ωB97M-V/SMD//B3LYP-D4 run on aqueous cleavage of the Si-O bond of C8H24O4Si4 (SMILES C[Si]1(C)O[Si](C)(C)O[Si:1](C)(C)[O:2][Si](C)(C)O1, between its mapped atoms) by acid hydrolysis with H3O⁺, plus 3 explicit H2O, etchant conc. 1 M, proceeding associatively (remark: this method missed its lab check; probably too high, as the hydronium must stay beside the bond) finished: ΔG‡ at 25 °C (maximum rise in G from the reactants or any prior minimum) = 95.4 kJ/mol, base-10 logarithm of the per-bond Eyring rate in s⁻¹ at 25 °C and an etchant concentration of 1 mol L⁻¹ = -3.9, log10 k_Eyring (second order, per bond, k in L mol⁻¹ s⁻¹, dilute limit, 25 °C) = -3.9